DFT results

Task: estimate the transition-state theory on RPBE//r2SCAN+rVV10 result for the ligand transfer O* + WOF4 → O-WOF3* + F*, which hands F to a top Si atom (originally bonded to 4 O) on amorphous SiO₂ presenting 1.4 free OH per nm² (1.45 nm² surface cell) (remark: not checked against measurements; a higher saddle may lie on the way; one patch of a glass that a learned potential made; the site is in a strained three-membered ring; the surface is metastable, as it has a lower form).
Answer: common logarithm of the reaction frequency per free site in s⁻¹ at 150 °C, gas supplied at 1 Torr -10.0, common logarithm of the reaction frequency per free site in s⁻¹ at 250 °C, gas supplied at 1 Torr -8.0 and common logarithm of the reaction frequency per free site in s⁻¹ at 350 °C, gas supplied at 1 Torr -6.6

Task: estimate the transition-state theory on HSE06-D3(BJ)//r2SCAN+rVV10 result for the reaction PH3(g) + Cl* → PH2* + HCl(g) (exchange with a surface group; the two bonds swap partners) at a surface Ge atom on Cl-covered Ge(001)-2×1 (2.56 nm² cell) (remark: not checked against measurements).
Answer: log10 of the number of barrier crossings per second per free site from the gas at 1 Torr, 300 °C -0.2, log10 of the number of barrier crossings per second per free site from the gas at 1 Torr, 400 °C 0.2 and log10 of the number of barrier crossings per second per free site from the gas at 1 Torr, 500 °C 0.5